Calculated properties

When MnZr3O in Pm-3m (-2% strain applied along the [110] axis) is calculated with r²SCAN, the theoretical density is 6.546 g/cm3, the nearest-neighbor distance averaged over all atoms is 2.390 Å, the shortest bond length from O to its first coordination sphere is 2.209 Å, the longest O–X distance (X = first-shell neighbor) is 2.240 Å and the average lateral strain is 0.665 %. When Nb3Ta in Fm-3m is calculated with r²SCAN, the theoretical density is 10.58 g/cm3, the nearest-neighbor distance averaged over all atoms is 2.861 Å, the a-axis length is 6.608 Å and the Ta-site bond length averaged over the 8 nearest neighbours is 2.861 Å. When AlCa3O in Pm-3m (+1% strain applied along the [110] axis) is calculated with r²SCAN (remark: doubtful: the k-mesh, or the interpolation on it, may be too coarse), the theoretical density is 2.401 g/cm3, the shortest bond length from O to its first coordination sphere is 2.400 Å, the longest O–X distance (X = first-shell neighbor) is 2.425 Å and the average lateral strain is -0.214 %. We ran HSE06 on Cu2LiNaBr4 in I222 and found that its theoretical density is 3.465 g/cm3, its nearest-neighbor distance averaged over all atoms is 2.390 Å, its a-axis length is 6.834 Å, its length of lattice vector b is 7.472 Å, its c lattice constant is 8.946 Å and its Na-site bond length averaged over the 8 nearest neighbours is 3.412 Å. We ran r²SCAN on C5Si3 in Cm and found that its theoretical density is 3.261 g/cm3, its nearest-neighbor distance averaged over all atoms is 1.731 Å, its a-axis length is 9.783 Å, its length of lattice vector b is 2.959 Å, its c lattice constant is 5.151 Å and its interaxial angle β in the conventional cell is 99.64 °. We ran PBEsol on In2BiSe in R-3m and found that its theoretical density is 7.931 g/cm3, its nearest-neighbor distance averaged over all atoms is 2.970 Å, its a-axis length is 4.173 Å, its c lattice constant is 21.56 Å and its Se-site bond length averaged over the 6 nearest neighbours is 2.933 Å. We ran r²SCAN+D3(BJ) on Ti2PtS4Se2 in C2/m and found that its theoretical density is 5.269 g/cm3, its nearest-neighbor distance averaged over all atoms is 2.402 Å, its a-axis length is 12.87 Å, its length of lattice vector b is 3.521 Å, its c lattice constant is 8.420 Å and its interaxial angle β in the conventional cell is 107.6 °. When CsYSTe in R3m is calculated with r²SCAN, the theoretical density is 4.651 g/cm3, the nearest-neighbor distance averaged over all atoms is 3.071 Å, the a-axis length is 4.293 Å, the c lattice constant is 25.60 Å and the Y-site bond length averaged over the 6 nearest neighbours is 2.950 Å.